Computed values

Task: estimate the PBEsol result for Cs2AgInCl4F2 in I4/mmm.
Answer: effective mass of electrons 0.34 m_e

Q: What does r²SCAN+rVV10 give for Sn3PtSe8 (tin platinum selenide) in P2/m?
A: The calculated energy gap between occupied and unoccupied states is 0.165 eV.

Q: What does PBE give for the (001) surface of Al2Cu in C2/m (13.5 Å film)?
A: The mean nearest-neighbour distance is 2.620 Å, the slab thickness between the outermost nuclei is 11.41 Å and the minimum distance between any two atoms is 2.579 Å.

Q: What does PBE give for the neutral H_{i} defect in sodium hydride (NaH) in I4/mmm (under +1% of biaxial strain in the (001) plane, 32-atom cell)?
A: The largest displacement magnitude among host-lattice atoms is 0.768 Å.